DFT results

single Re atom adsorbed on the pristine β-Mo2N(001) surface / rev-vdW-DF2 (remark: the adatom is metastable, as it's lower once it enters or rearranges the surface; functionals disagree on its spin) / nearest-neighbor Mo distance at the lowest-energy site 2.51 Å / Δz from the clean surface's topmost atom, at the most stable binding site 1.23 Å / QTAIM (Bader) charge at the minimum-energy site -0.44 e / magnitude of the adatom's Hirshfeld magnetic moment (spin only) at the lowest-energy site 0.00 μ_B